Calculated properties

Calculations on CaPdNiP2 (space group I-4m2) with PET-OMat-S (machine-learned potential) yield a Hill-averaged shear modulus G_H of 49.39 GPa, a VRH-averaged elastic modulus E of 129.3 GPa, a c11 of 178.9 GPa, a c12 of 61.01 GPa, a c13 of 84.85 GPa and a c33 of 200.7 GPa.
Calculations on Nb4CuAgAl6 (space group C2/m) with MACE-MPA-0 (machine-learned potential) yield a Hill-averaged shear modulus G_H of 69.61 GPa, a VRH-averaged elastic modulus E of 180.7 GPa, a ν_VRH of 0.298, an isotropic aggregate V_P of 6.307 km/s, an aggregate shear-wave velocity V_S of 3.382 km/s and a Debye temperature (elastic) of 446.0 K.
Calculations on TiAg2Sb (space group P4/mmm) with PET-OMAD-S (machine-learned potential) yield a Hill-averaged shear modulus G_H of 39.87 GPa, a VRH-averaged elastic modulus E of 105.8 GPa, a c11 of 143.3 GPa, a c12 of 101.6 GPa, a c13 of 75.26 GPa and a c33 of 134.8 GPa.
Calculations on MgHgSn2As3P (space group P1) with DFT-PBEsol yield a Hill-averaged shear modulus G_H of 23.22 GPa, a VRH-averaged elastic modulus E of 61.03 GPa, a maximum zone-centre phonon frequency ω_max of the modelled cell of 340.9 1/cm, an energy of mixing ΔE_mix (reference states: MgHgSn2As4 and MgHgSn2P4, both in space group I-4) of 1.244 meV/atom, a ν_VRH of 0.314 and an isotropic aggregate V_P of 3.942 km/s.
With PET-OMAD-S (machine-learned potential), we obtain for AlIn2Te2S2 (space group Cm) a Hill-averaged shear modulus G_H of 21.07 GPa, a VRH-averaged elastic modulus E of 54.02 GPa, a ν_VRH of 0.282, an isotropic aggregate V_P of 3.542 km/s, an aggregate shear-wave velocity V_S of 1.952 km/s and a Debye temperature (elastic) of 222.4 K.
With PET-MAD-S 1.6 (machine-learned potential), we obtain for Be2Cd3SSe4 (space group Imm2) a Hill-averaged shear modulus G_H of 25.50 GPa, a VRH-averaged elastic modulus E of 66.59 GPa, a ν_VRH of 0.306, an isotropic aggregate V_P of 4.229 km/s, an aggregate shear-wave velocity V_S of 2.237 km/s and a Debye temperature (elastic) of 262.1 K.
With PET-OMat-S (machine-learned potential), we obtain for CuAuBi3 (space group P21/m) a Hill-averaged shear modulus G_H of 12.20 GPa, a VRH-averaged elastic modulus E of 33.95 GPa, a ν_VRH of 0.391, an isotropic aggregate V_P of 2.456 km/s, an aggregate shear-wave velocity V_S of 1.037 km/s and a Debye temperature (elastic) of 117.9 K.
With SevenNet-0 (machine-learned potential), we obtain for SrMgO2 (space group P3121) a Hill-averaged shear modulus G_H of 36.85 GPa, a VRH-averaged elastic modulus E of 96.23 GPa, a c11 of 138.0 GPa, a c12 of 68.11 GPa, a c13 of 51.79 GPa and a c33 of 126.7 GPa.